{"compound": "cubic NbP (niobium phosphide)", "space_group": "No. 225", "method": "WC", "remark": "doubtful: it includes the strain energy of another functional's geometry", "relative total energy (I41md phase taken as zero) [meV atom⁻¹]": 408.3}